First-principles data

Q: What does r2SCAN+rVV10 give for molybdenum diselenide [P-6m2]?
A: The layer exfoliation energy is 20.2 meV Å⁻², the exfoliation energy is 64 meV per atom, the exfoliation energy E$_{exf}$ referenced to a more stable stacking sequence is 23.0 meV Å⁻², the ionisation energy of the monolayer is 5.59 eV and the electron affinity of an isolated layer is 4.02 eV.